Calculations on La3SbTe2 [P-3m1] with r2SCAN+rVV10 yield a states at Fermi level with spin-orbit coupling of 0.53 per eV per atom. Calculations on La2IrCuC [P4/mmm] with r²SCAN yield a states at Fermi level with spin-orbit coupling of 0.36 per eV per atom and a cohesive energy with spin-orbit coupling of 5.54 eV/atom. Calculations on Mg2PdPt6 [P4_2/mnm] with r²SCAN yield a states at Fermi level with spin-orbit coupling of 0.55 per eV per atom. Calculations on Sr2Pt4In3Ga [P-4m2] with r²SCAN yield a states at Fermi level with spin-orbit coupling of 0.45 per eV per atom. Calculations on SrNi2BiSb [P2_1/m] with r²SCAN yield a states at Fermi level with spin-orbit coupling of 0.57 per eV per atom. Calculations on La3ThN4 [Cmmm] with r²SCAN yield a states at Fermi level with spin-orbit coupling of 0.20 per eV per atom. Calculations on Sr6RhPt [P-31c] with r²SCAN yield a states at Fermi level with spin-orbit coupling of 0.58 per eV per atom. Calculations on MnFe14Ir [Cmmm] with r²SCAN yield a states at Fermi level with spin-orbit coupling of 0.62 per eV per atom and a cohesive energy with spin-orbit coupling of 4.65 eV/atom.